KGeF₃ (space group R3m, #160)
functional: r2SCAN+rVV10
net magnetic moment μ: 0.00 μB per atom

Li₂BeZnP₂ (space group P4/nmm, #129)
functional: hybrid DFT (HSE06)
theoretical bandgap: 1.54 eV

NaHg2InO4 (space group C2/m)
functional: r2SCAN+rVV10 with independent particles and HSE06's gap, at long wavelengths
IPA birefringence Δn(0) in the static limit: 0.332
long-wavelength refractive index (IPA): 2.12

Ba₂YAsO₆ (space group Fm-3m, #225)
functional: DFT-PBEsol
high-frequency relative permittivity: 4.52
min ω_opt(Γ): 117 cm⁻¹
frequency of the highest optical mode at the Γ point (LO–TO splitting included): 731 cm⁻¹
average polar-mode frequency ⟨ω⟩: 192 cm⁻¹

AgOsO₃ (space group Fd-3m, #227)
functional: DFT-PBEsol
calculated density: 8.91 g/cc
electronic DOS g(EF): 0.54 per eV per atom

ordered Ba₀.₅Sr₀.₅MgSe₂ (space group Cm, #8)
functional: r2SCAN+rVV10
net magnetic moment μ: 0.00 μB per atom

Na₂Ti₂Si₂O₉ (space group Pbcn, #60)
functional: hybrid DFT (HSE06)
remark: without LO-TO splitting
maximum zone-center phonon frequency (no LO-TO splitting): 1140 cm⁻¹

calcium bromide chloride (space group Pca2₁, #29)
functional: r2SCAN+rVV10
cell volume per atom: 29.6 Å³ per atom

Zn₃Te₂I₂ (space group Pmc2₁, #26)
functional: r2SCAN+D4
calculated density: 5.19 g/cc
formation energy with respect to competing phases: 7 meV per atom

Li₃DySb₂ (space group P-3m1, #164)
functional: PBEsol, harmonic
maximum lattice vibrational frequency at the PBEsol level: 416 cm⁻¹
most negative phonon frequency (PBEsol, 0 if no imaginary modes): 0 cm⁻¹
lowest Γ-point optical phonon frequency (PBEsol, negative if imaginary): 96 cm⁻¹
average Sb vibrational frequency (PBEsol): 106 cm⁻¹
PBEsol rms displacement of Sb along one axis at 298 K: 0.091 Å
PBEsol rms displacement of Sb along one axis at 0 K: 0.0387 Å

Nd₂TiO₂N₂ (space group P4/nmm, #129), no spin
functional: DFT (r2SCAN)
cell volume per atom: 14.3 Å³ per atom

Sr₂Rh₃Pd (space group R-3m, #166)
functional: linear response in r2SCAN
electron-phonon coupling constant λ (r2SCAN): 0.52

KHBr₄ (space group Cm, #8)
functional: DFT (r2SCAN)
cell volume per atom: 30.1 Å³ per atom

CsCuIn₂S₄ (space group I-4m2, #119)
functional: DFT (r2SCAN)
formation energy from the elements: -0.89 eV per atom

CsBiGe₂O₆ (space group Pm, #6)
functional: DFT (r2SCAN)
calculated density: 5.49 g/cc
formation energy with respect to competing phases: 107 meV per atom
E_coh per atom: 4.43 eV per atom

Lu2OsAu (space group Fm-3m)
functional: DFT-PBEsol
cell volume per atom: 19.2 Å³ per atom